When a neutral In-site vacancy in InNb2 (space group #139) (calculated in a cell of 27 atoms) is calculated with r2SCAN+SOC, the electronic density of states near the Fermi level (within about 0.4 eV) is 0.805 states/eV per atom. When the (010) face of Ga2In2As3Sb (space group #8) (t_film = 4.2 Å) is calculated with PBEsol, the specific surface energy is 0.40 J m⁻². When the (11-20) surface of Li2ZrF6 (space group P-31m) (7.5 Å film) is calculated with vdW-DF2, the EA is 3.75 eV. When Ga3AlFe6Re6 (space group #42) is calculated with PBEsol+DMFT, the largest lasting magnetic moment of any d shell in the paramagnetic regime is 2.209 Bohr magnetons and the instantaneous d-shell moment (maximum over sites) is 2.546 Bohr magnetons. When Al substituting for Si (next to 6 Co, 1 Mo and 6 Si) in Co3MoSi4 (space group #146) (1/16 substitution) is calculated with PBEsol, the substitution energy is 0.28 eV. When the (100) face of Zn3Pd (space group #139) (t_film = 5.5 Å) is calculated with optB88-vdW, the theoretical energy gap is 0.00 eV. We ran HSE06 on the (110) face of AlNiPt2Co2 (space group #99) (t_film = 7.6 Å) and found that its total magnetic moment per atom is 0.83 μ_B/atom. When an isolated sheet of LuHCl (space group #166) (number of layers: 2) is calculated with LDA (VWN), the electronic density of states near the Fermi level (within about 0.2 eV) is 0.145 states/eV per atom. When SnHfTe2 (space group #99) is calculated with rev-vdW-DF2, the electronic density of states near the Fermi level (within about 0.4 eV) is 0.657 states/eV per atom. We ran HSE06 on the (11-20) face of YKO2 (space group #194) (t_film = 6.9 Å) and found that its ionization potential (IP) is 3.95 eV. We ran r2SCAN+D4 on Bi substituting for Te (site 1 of 4) in GaIn7Te4Se4 (space group #6) (1/8 substitution) (remark: doubtful: the moment doesn't fit the electron count, so bands are partly filled on this k-mesh) and found that its net μ_spin per cell is 0.556 Bohr magnetons and its maximum local spin moment is 0.186 Bohr magnetons. We ran r2SCAN on the (110) face of PtRhMo (space group #107) (t_film = 5.8 Å) and found that its specific surface energy is 2.76 J m⁻².